Calculated properties

We ran DFT-r2SCAN on CaMgO2 (Pmmn) and found that its hole polaron effective mass is 6.2 m_e.
We ran r²SCAN+rVV10 and r²SCAN on Hf2TeS6 (C2/m, No. 12) and found that its hole polaron effective mass is 1.9 m_e.
We ran DFT-r2SCAN on In2O(PO4) (P-1, No. 2) and found that its hole polaron effective mass is 15 m_e.
When MgGaAlSe4 (I-4, No. 82) is calculated with r²SCAN+rVV10 and r²SCAN, the hole polaron effective mass is 1.4 m_e.
When pseudobrookite Ga2TiO5 is calculated with DFT-r2SCAN, the hole polaron effective mass is 3.5 m_e.
We ran r²SCAN+rVV10 and r²SCAN on KNdGeS4 (P21) and found that its hole polaron effective mass is 2.2 m_e.
When gamma-lithium orthothiophosphate is calculated with DFT-r2SCAN, the hole polaron effective mass is 2.5 m_e.
We ran DFT-r2SCAN on LiSr4Si4N8F (P4nc, No. 104) and found that its hole polaron effective mass is 2.9 m_e.
We ran DFT-r2SCAN on Zr2Pd2GaSb (I-42d) and found that its hole polaron effective mass is 1.0 m_e.
When KZnAs (P6_3/mmc, No. 194) is calculated with r²SCAN+rVV10 and r²SCAN, the hole polaron effective mass is 0.43 m_e.
We ran DFT-r2SCAN on Ag2CdGeS4 (Pna2_1, No. 33) and found that its hole polaron effective mass is 1.7 m_e.
We ran r²SCAN+rVV10 and r²SCAN on Ca3Se2S (Immm, No. 71) and found that its hole polaron effective mass is 0.88 m_e.
We ran r²SCAN+rVV10 and r²SCAN on ZnInGaTeSe3 (P1, No. 1) and found that its hole polaron effective mass is 0.52 m_e.
When indium vanadate (Cmcm, No. 63) is calculated with DFT-r2SCAN, the hole polaron effective mass is 3.3 m_e.
When AgAlTeSe (Cc, No. 9) is calculated with r²SCAN+rVV10 and r²SCAN, the hole polaron effective mass is 0.49 m_e.
When SrDy2Al2O7 (I4/mmm, No. 139) is calculated with DFT-r2SCAN, the hole polaron effective mass is 5.3 m_e.
We ran DFT-r2SCAN on beta-magnesium silicide and found that its hole polaron effective mass is 0.40 m_e.
When Sr3AsN (Pnma) is calculated with r²SCAN+rVV10 and r²SCAN, the hole polaron effective mass is 1.3 m_e.
We ran DFT-r2SCAN on GeB4O7 (Pmn2_1, No. 31) and found that its hole polaron effective mass is 5.1 m_e.
We ran DFT-r2SCAN on MgPtO3 (R3c, No. 161) and found that its hole polaron effective mass is 2.3 m_e.
When CdZnS2 (Pmn21) is calculated with DFT-r2SCAN, the hole polaron effective mass is 0.99 m_e.
When AgCd2AlTe4 (I-42m, No. 121) is calculated with r²SCAN+rVV10 and r²SCAN, the hole polaron effective mass is 0.60 m_e.
When Hg2ZnS3 (Cmc21) is calculated with DFT-r2SCAN, the hole polaron effective mass is 0.96 m_e.
We ran DFT-r2SCAN on AuOF (R-3) and found that its hole polaron effective mass is 8.5 m_e.